According to r2SCAN meta-GGA, CrPTe in P213 has a Cr spin moment magnitude (with SOC) of 2.89 μ_B and a total spin magnetic moment with spin-orbit coupling of 3.00 μB per formula unit.

According to r2SCAN meta-GGA, monoclinic TiV$_4$Fe in No. 12 has a Ti 3d partial density of states at the Fermi level per eV per Ti atom of 0.45, a V 3d partial density of states at the Fermi level per eV per V atom of 0.72 and a Fe 3d partial density of states at the Fermi level per eV per Fe atom of 0.35.

According to r2SCAN meta-GGA, monoclinic TiTa$_2$S$_4$ in No. 12 has a B$_0$ of 110 GPa.

At the r2SCAN meta-GGA level, Pd2Cu3Au3 in Immm shows an ε″ (interband, 0.5 eV) of 55, an ε″ (interband, 0.75 eV) of 25, an ε″ (interband, 1 eV) of 21, an ε″ (interband, 1.25 eV) of 21, an ε″ (interband, 1.5 eV) of 18 and an ε″ (interband, 2 eV) of 14.

According to HSE06 hybrid DFT, CsZn2PuBr8 in R-3 has a theoretical band gap E$_g$ of 3.19 eV.

At the r2SCAN meta-GGA level, Cs3AgF5 in P4/mbm shows a net magnetization of 0.11 μB/atom.

According to r2SCAN meta-GGA, orthorhombic SrAcGa$_3$ in No. 63 has a nearest-neighbour Ga–Ga distance of 2.53 Å, a shortest Sr–Ga distance of 3.32 Å and a shortest Ac–Ga distance of 3.45 Å.

At the r2SCAN meta-GGA level, rhombohedral Ca$_2$RhZn$_3$ in No. 166 shows an E$_f$ of -0.41 eV atom⁻¹.

According to r2SCAN meta-GGA, tetragonal YIrPtSi$_2$ in No. 129 has an average partial charge on yttrium by Bader partitioning of 1.82 e, an average partial charge on iridium by Bader partitioning of -1.57 e, an average partial charge on platinum by Bader partitioning of -2.37 e and an average partial charge on silicon by Bader partitioning of 1.06 e.

At the r2SCAN+rVV10 shifted to the HSE06 gap level, monoclinic C$_{13}$H$_9$N$_3$O$_2$ in No. 4 shows a refractive index along the b axis at 589 nm of 1.66, a n(589 nm) at 31° from the a axis of 2.04 and an index of refraction at 589 nm for light polarized 44° from the c-axis of 2.22.

At the r2SCAN meta-GGA level, cubic Sc$_6$Ga$_2$CN in No. 225 shows a shortest Sc–N distance of 2.20 Å, a shortest Sc–C distance of 2.21 Å and a shortest Sc–Ga distance of 3.12 Å.

According to r2SCAN+rVV10, WMoTeSe2S in P3m1 has a density of electronic states at ε$_F$ of 0.062 per eV per atom.